Q: What does PBEsol give for CHf₄N₂ (I-4m2, #119)?
A: The electronic density of states near the Fermi level (within about 0.4 eV) is 0.480 states/eV per atom.

Q: What does PBEsol+DMFT give for CoCu₃NiPt (Cm, #8)?
A: The largest local d moment surviving at long times in the paramagnet is 1.317 μ_B, the largest unscreened (instantaneous) d-shell local moment is 1.740 μ_B and the quasiparticle mass renormalization is 3.270.

Task: estimate the PBEsol result for AgBr₃ClRb₂ (Amm2, #38).
Answer: heat of formation -1.27 eV atom⁻¹

Q: What does r2SCAN give for substitutional Al on the Ta site (AlTa) in rocksalt tantalum(IV) carbide (Fm-3m, #225) (6.25% Al)?
A: The unit-cell edge length a is 4.451 Å, the average of the 6 shortest interatomic distances from the doping site is 2.177 Å and the relative variation of the volume per atom is -0.781 %.

Task: estimate the r²SCAN50 result for a neutral Mn antisite on the Ca site (MnCa) in Ca₂MnN₄W (Pmn2₁, #31) (32-atom cell).
Answer: computed width of the largest electronic gap close to EF 5.572 eV, computed HOMO-LUMO gap 5.572 eV, total magnetic moment per cell 5 μ_B and highest spin magnetic moment among all atomic sites 4.398 μ_B

Task: estimate the HSE06 result for IO₂PbSb(1 0 0) (Cmcm, #63) (8.6 Å film).
Answer: E_vac − E_VBM 6.38 eV

Task: estimate the PBEsol result for francium astatide(1 1 0) (Pm-3m, #221) (6.6 Å film).
Answer: electron affinity χ 2.14 eV

Task: estimate the HSE06+D3 result for a sheet of ZrOTe (P4/nmm) (1 layer).
Answer: average nearest-neighbor distance 2.467 Å, thickness excluding van der Waals radii 5.720 Å and unit-cell edge length a 3.626 Å

Q: What does PBEsol give for substitutional Cs on the K site (CsK) in HKO (P2₁/c, #14) (1 in 24)?
A: The computed width of the largest electronic gap close to EF is 3.867 eV and the computed HOMO-LUMO gap is 3.867 eV.

Task: estimate the PBEsol result for ordered Sn₀.₅Ge₀.₅Se₀.₅Te₀.₅(0 1 0) (R3m, #160) (6.3 Å film).
Answer: computed bandgap 0.32 eV

Task: estimate the PBEsol result for CoNi₃Ru₂(11-20) (P3m1, #156) (5.2 Å film).
Answer: net magnetization 0.55 μB/atom

Q: What does PBEsol give for PScTi (P4/nmm, #129)?
A: The C33 is 259.6 GPa, the C44 is 86.75 GPa, the VRH Poisson's ratio is 0.262, the longitudinal wave velocity of the polycrystalline aggregate is 7.325 km s⁻¹, the transverse acoustic velocity vT in polycrystalline form is 4.159 km s⁻¹ and the Debye temperature from elastic constants is 544.8 K.